At the DFT (r2SCAN) level, O6PSr2V (#139) shows a largest spin moment on one atom of 1.810 μB.